Calculated properties

At the optB86b-vdW level, a 5-layer stack of WSe2 in AbA BcB CbC BaB AcA stacking (sites lettered from the bottom, anions in capitals) (remark: not checked against measurements; sensitive to the choice of valence shells) shows an Eb per interface of 24.98 meV Å⁻².
At the PBEsol ΔSCF on r2SCAN+rVV10 geometries level, a C atom (bonded to 2 H, N and C) of intact adsorbed (3-dimethylaminopropyl)dimethylindium on amorphous InGaZnO4 with 6.9 OH per nm² (coverage 0.86 per nm²) (remark: not checked against measurements; one small patch, and a learned potential made the glass; the surface is metastable, as it has a lower form; partly dissociated, with a bond stretched by over 18%; a bond of the surface opens) shows a core-level C 1s binding-energy shift (relative to C bonded to 2 H, N and C in gaseous InMe2(dmp)) of -1.14 eV.
At the r²SCAN level, Sn-doped Σ9 (114)[11̄0] symmetric tilt grain boundary of fcc Rh (one impurity atom per 1.23 nm²) (remark: only its sign was checked against measurements; the host has moments that may be an artifact; the fracture surfaces are metastable) shows a free-surface minus interface segregation energy per solute atom (Rice-Wang, negative = embrittling), with the solute at its as-cleaved surface site of -0.28 eV and a solute-induced change in work of separation, without solute migration to a more stable surface site of -0.04 J/m^2.
According to HSE06-D3(BJ)//r2SCAN+rVV10, a neutral Sb atom on P's site in clean (110) face of InP (1.47 nm² supercell) (remark: r2SCAN+rVV10 missed its lab check) has an energy change on moving the atom from the sixth layer to the top layer of -0.60 eV, a segregation energy from the 6th to the 2nd atomic layer, negative if favorable of -0.06 eV, an E(layer 3) − E(layer 6) of -0.12 eV and an E_seg, 6th → 4th layer (negative if favorable) of -0.02 eV.
According to r²SCAN, an O vacancy with added 2 H near the interface of HfO2 on Ge(001) (0.4 Å into the amorphous HfO2 from interface 1, the upper (001) face of Ge against HfO2) (remark: one site in one model; includes a wider rearrangement of the stack; not checked against measurements) has an EB (positive = exothermic binding) from 2 atomic H, same charge 0 on both sides of the reaction of 5.79 eV and a binding energy vs. 2 free H atoms (bound if > 0), Fermi energy at the conduction-band minimum of Ge of 5.79 eV.
According to r2SCAN molecular dynamics, the recoil ejection of HF from the surface of rearranged form of amorphous HfO2 with F, then modified (added HF: 5.0 per nm²) (HF launched as a whole along the outward normal, its F having 1 bond to surface Hf and lying 2.49 Å below the outermost atom, 1.19 nm² surface cell, T = 0 K) (remark: not checked against measurements; a learned potential made the glass) has an estimated kinetic energy of outward center-of-mass motion of escaped HF for a recoil of 1.721 eV of 0.24 eV and an estimated kinetic energy of outward center-of-mass motion of escaped HF for a recoil of 2.869 eV of 1.44 eV.
At the HSE06 on r2SCAN+rVV10 geometries level, m-phase ZrO₂ (P21/c) containing gallium at 3.12% and vanadium at 3.12% of all cations (0 GPa, Zr₃₀GaVO₆₄ quasirandom supercell, single configuration) (remark: not checked against measurements) shows an energy relative to the polar orthorhombic Pca2_1 phase of -57.4 meV per formula unit.
At the r²SCAN level, the P_Si defect near the polar-face SiO₂/4H-SiC interface (1.4 Å from the SiO₂/4H-SiC(0001̄) interface (C face, interface 2), on the SiC side, site bonded to 4 C) (remark: one site in one model; shallow levels aren't counted) shows an energetically favoured defect charge q throughout the energy gap of 4H-SiC of 1 e.
According to r2SCAN with HSE06 band edges, the point defect Cd_Al in zinc-blende AlP (space group #216) (remark: a further charge may be stable; this method missed its lab check) has a maximum stable charge state, q_max of 0.00 e and a lowest stable charge state q of -1 e.
At the HSE level, an N vacancy near the interface of pseudomorphic Al₀.₅Ga₀.₅N on GaN(0001) (interface 2: N-polar GaN(0001̄) against Al₀.₅Ga₀.₅N, site 6.1 Å into GaN with 4 Ga neighbours) (remark: one site in one model; a metastable level; this method missed its lab check) shows an ε_vert(+3→+2) − E_VBM(GaN) of 1.48 eV, an E_relax after vertical transition (+3 → +2) of 0.95 eV, an ε_vert(+2→+3) − E_VBM(GaN) of -0.35 eV, an E_relax after vertical transition (+2 → +3) of 0.87 eV and a ΔQ = (Σ mi ΔR_i²)^½ between charge states +3 and +2 of 4.0 amu^½ Å.
At the r²SCAN level, S-doped Σ7 (0001) twist grain boundary in hcp Ru (most stable interstitial site, solute coverage of 1 atom per 1.33 nm²) (remark: this method missed its lab check) shows an energy of the segregated solute minus that of the solute on a substitutional site in bulk Ru of -0.93 eV.
At the r2SCAN+rVV10 level, the band of the O-H stretch of weakly hydrogen-bonded OH bonded to Si (the 3rd highest in wavenumber of 3 such; one mode per cell) at the reacting site after the step Hf-O-H* + HfCl4 → Hf-O-HfCl3* + HCl (earlier: HfCl4 binds at O-H and loses Cl as HCl, then H2O replaces the grafted group's Cl with OH, releasing HCl (three times)) on α-cristobalite SiO2(101) with 4.9 single silanols per nm² (1.6 nm² cell) (remark: not checked against measurements; the product may have lower forms) shows an IR intensity per cell with the field normal to the surface of 160 km/mol.
According to ωB97X-D3(BJ), gaseous AlMe2(iPr-amd)⁺ (doublet, cation of: (N,N'-diisopropylacetamidinato)dimethylaluminium) has a distance from the aluminum centre to a ligand carbon atom of 1.935 Å, a distance from the aluminum centre to a ligand nitrogen atom of 2.034 Å, a C–Al–C angle of 131 degrees, a smallest angle between Al–C and Al–N bonds at the same Al atom of 110 degrees, a widest angle at aluminum between Al–C and Al–N bonds of 111 degrees and a N–Al–N angle of 64 degrees.
According to DD-RSH-CAM, the point defect Ni_Al in ordered AlSb₀.₅As₀.₅ (space group #115) (ordered phase of the alloy) has a r_min(Ni–As), charge state q = 0 of 2.47 Å, a displacement of Ni from the lattice site in charge state 0 of 0.23 Å, a r_min(Ni–As), charge state q = -1 of 2.50 Å and a displacement of Ni from the lattice site in charge state -1 of 0.15 Å.
According to r²SCAN, a freestanding 0.79-nm-thick (001)-oriented thin film of W₂N (space group #141) (12 atomic planes thick, symmetric W-terminated slab cut 0.14 Å above the nearest underlying N layer, at 300 K, I ∥ the poorer-conducting in-plane <100> axis) (remark: not checked against measurements) has a width-normalised Sharvin conductance GSh/W of 4.72 G₀/nm, a conductance per unit cross-section in the ballistic limit of 0.465 ×10¹⁵ S/m², a ballistic conductance per unit area relative to bulk of 0.529 and a CRTA conductivity divided by the bulk value at identical τ of 0.423.
According to HSE, substitutional Si on the Ga site near the interface of Si₃N₄ on the polar faces of Al₀.₂₅Ga₀.₇₅N (1.5 Å into the Al0.25Ga0.75N from interface 2, the N face, (000-1), of Al0.25Ga0.75N against Si3N4, at a site bonded to 4 N, Fermi level at the VBM of Al0.25Ga0.75N, against Si and α-Ga) (remark: one site in one model; a hybrid's energy for a metal is a doubtful reference; not checked against measurements) has a formation energy for a defect charge of +1 of -3.72 eV and a formation energy for a defect charge of -1 of 4.57 eV.
According to r²SCAN, an extra B atom in amorphous TiN (mean over cells, without zero-point energy) (remark: not checked against measurements; the glass itself settled at a site, which makes this unsure; a most stable site has a host atom moved to another place, and a lower one may have been missed; an unconverged hop may be higher; for H in metallic glasses such barriers are mostly above the measured ones; a learned potential made the glass) has an activation barrier for diffusion of 2.63 eV.
According to binary-encounter-Bethe (BEB) theory on G0W0 levels//ωB97X-D3(BJ), gaseous VEt4 (name: tetraethylvanadium) (remark: not checked against measurements) has an electron-impact total ionization cross section (TICS) at 50 eV of 28.9 Å², an electron-impact total ionization cross section (TICS) at 70 eV of 30.3 Å², an electron-impact total ionization cross section (TICS) at 100 eV of 29.3 Å², an electron-impact total ionization cross section (TICS) at 200 eV of 23.0 Å², an electron-impact total ionization cross section (TICS) at 500 eV of 13.4 Å² and an electron-impact total ionization cross section (TICS) at 1000 eV of 8.13 Å².
At the LAK on r2SCAN geometries level, an O atom (bonded to 2 In and 2 Zn; 3.54 Å from the defect) at an O vacancy (charge +2; the missing O was bonded to 4 Zn; nearest metals Zn at 2.1 Å, Zn at 2.4 Å, Zn at 2.5 Å, Zn at 3.1 Å and Zn at 3.2 Å) in amorphous In-Zn oxide (In:Zn = 1:5) (remark: such values missed their lab check; a learned potential made the glass; includes a lasting rearrangement of the glass; the sign means little, as η is near 1) shows a ¹⁷O NMR quadrupolar coupling parameter C_Q of -1.91 MHz.
According to HISS, an O vacancy near the interface of Al2O3 on Si(001) (2.8 Å into the amorphous Al2O3 from interface 1, the upper (001) face of Si against Al2O3, total charge 0, reaction: the O vacancy + H2 → 2 H on its cations) (remark: one path at one site in one model; not checked against measurements) has an EIS − E(site⁰) − E(H₂, gas) of 0.29 eV, a TS energy referenced to the separated reactants, neutral site and gas-phase H₂ of 1.11 eV and a relative energy of the final state (zero: separated neutral site and H₂ gas molecule) of -0.98 eV.
According to harmonic transition-state theory on RPBE//rev-vdW-DF2, the reaction NH₃* + Cl* → NH₂* + HCl* on Al-terminated D023-ZrAl₃(110) has a log10 of the forward rate coefficient in s⁻¹ per surface site at 200 °C, for unit coverages of the reactants of -2.7, a log10 of the forward rate coefficient in s⁻¹ per surface site at 300 °C, for unit coverages of the reactants of -0.1, a log10 of the forward rate coefficient in s⁻¹ per surface site at 400 °C, for unit coverages of the reactants of 1.7 and a log10 of the reverse rate constant in s⁻¹ at 300 °C, per site at unit coverages of 6.8.
At the LAK on r2SCAN geometries level, an O atom (bonded to 4 In; 3.23 Å from the defect) at an O vacancy holding one H (charge -1; as H on metal; the missing O was bonded to 3 In; nearest metals In at 1.9 Å, In at 2.0 Å, In at 3.4 Å, In at 3.5 Å and Zn at 3.5 Å) in amorphous In-Zn oxide (In:Zn = 5:1) (remark: such values missed their lab check; a learned potential made the glass; it may ionize in a larger cell; metals trap two of the electrons, and in HSE06 such forms are almost never as stable as charge +1) shows a ¹⁷O NMR quadrupolar coupling parameter C_Q of 2.69 MHz.
According to PBEsol + Landauer transport, the Ta-decorated Σ13 [1̄11](431) symmetrical tilt boundary in fcc copper (substitutional (Cu replaced), solute loading 1.02 atoms per nm²) (remark: the same calculation in r2SCAN missed its lab check on pure metals' clean boundaries; may not be converged) has a ΔRA relative to the clean boundary of 0.189 fΩ m², a resistance–area product (RA) of 0.330 fΩ m², a R̄ of 27.7 % and a specific Landauer conductance (per unit area) of 0.8377 ×10¹⁵ S/m².
According to rev-vdW-DF2//r2SCAN+rVV10, the reaction I* + H* → HI(g) (recombinative desorption) at facing atoms of two dimer rows (Ge-I and Sn-H) on otherwise bare Ge(001)-(2×1) (2.56 nm² supercell) (remark: r2SCAN+rVV10 missed its lab check on barriers; no saddle was found) has a forward reaction barrier, Ea,fwd of 1.29 eV.
At the HSE level, the point defect Pd_Zr in ordered Hf₀.₅Zr₀.₅O₂ (space group #4) (ordered phase of the alloy) (remark: this charge state isn't settled) shows a r_min(Pd–O), charge state q = -1 of 2.02 Å, a displacement of Pd from the lattice site in charge state -1 of 0.30 Å, a r_min(Pd–O), charge state q = -2 of 2.00 Å, a displacement of Pd from the lattice site in charge state -2 of 0.30 Å, a r_min(Pd–O), charge state q = -3 of 2.11 Å and a displacement of Pd from the lattice site in charge state -3 of 0.45 Å.
According to rev-vdW-DF2, the band of the C-H stretch of CH bonded to two C and Ru (the higher in wavenumber of 2 such; one mode per cell) at the reacting site after the step Ru(chd)(CO)3 → Ru(chd)(CO)2* + CO (chd = 1,3-cyclohexadiene) on hydroxylated α-Al2O3(0001), with 15.3 bridging OH per nm² (1.4 nm² cell) (remark: the product may have lower forms) has a mean bond distance of the stretching bonds of 1.094 Å.
At the r2SCAN ΔSCF level, an O atom (neighbours Zn at 1.86 Å (which has 4 O), Zn at 1.95 Å (4 O), Zn at 1.99 Å (4 O), In at 2.45 Å (4 O); 3.61 Å from the defect) at an O vacancy with one H 2.1 Å away (charge -1; as H on metal; the missing O was bonded to 3 In; the metals nearest to the vacant site are In at 1.8 Å, In at 2.1 Å, In at 2.5 Å, In at 3.7 Å and In at 3.7 Å) in amorphous In-Ga-Zn oxide (In:Ga:Zn = 3:1:2) (remark: not checked against measurements; a learned potential made the glass; the structure isn't a minimum in HSE06; it may ionize in a larger cell; metals trap two of the electrons, and in HSE06 such forms are almost never as stable as charge +1; without the cell's charged background, about 0.2 eV higher per unit of positive charge) shows an O 1s core-level binding energy shift relative to the O average in the defect-free film of -0.41 eV.
According to HSE, an O interstitial near where Al₂O₃ meets the (0001) face of GaN (5.9 Å into the GaN from interface 1, the Ga face, (0001), of GaN against Al2O3, bonded to 4 Ga at charge +2, bonded to 3 Ga + 1 N at charge 0, Fermi level at the VBM of GaN, against O2 molecules) (remark: one site in one model; not checked against measurements) has a formation energy for a defect charge of 0 of 1.87 eV.
At the HSE06 on r2SCAN+rVV10 geometries level, antipolar orthorhombic Pbca ZrO₂ with cation fractions of 6.25% scandium and 3.12% molybdenum (0 GPa, Zr₂₉Sc₂MoO₆₄ quasirandom supercell, single configuration) (remark: not checked against measurements) shows a calculated electronic band gap (counting any defect levels) of 3.27 eV.
At the G0W0@ωB97X-D3(BJ)//ωB97X-D3(BJ) level, gaseous NbI2 (name: niobium diiodide) (remark: not checked against measurements) shows a vertical ionization energy from occupied level 1 (counted from the HOMO, degenerate levels as one) of 8.4 eV, a vertical ionization energy from occupied level 2 (counted from the HOMO, degenerate levels as one) of 8.5 eV, a vertical ionization energy from occupied level 3 (counted from the HOMO, degenerate levels as one) of 10.1 eV, a vertical ionization energy from occupied level 4 (counted from the HOMO, degenerate levels as one) of 10.4 eV, a vertical ionization energy from occupied level 5 (counted from the HOMO, degenerate levels as one) of 10.6 eV and a vertical ionization energy from occupied level 6 (counted from the HOMO, degenerate levels as one) of 11.9 eV.
According to RPBE//rev-vdW-DF2, O₂ on Al/Cu-terminated η2-CuAl(001) (axis setting b < c < a) (remark: the same calculation in rev-vdW-DF2 missed its lab check on binding energies; some starts fell apart, so it may be short-lived) has a harmonic ΔG_ads at 200 °C, 10 Pa of -1.62 eV, a harmonic ΔG_ads at 300 °C, 10 Pa of -1.38 eV and a harmonic ΔG_ads at 400 °C, 10 Pa of -1.14 eV.
According to r²SCAN, Cl diffusion along the Σ5 (210)[001] symmetric tilt grain boundary in fcc Ir (remark: this method missed its lab check) has a diffusion activation energy along [001], including any defect formation of 2.11 eV, a diffusion activation energy along [12̄0], including any defect formation of 2.63 eV, an activation energy difference relative to bulk diffusion, along the easiest direction of -1.08 eV and a Qgb,min − Q_bulk + E_seg of -3.13 eV.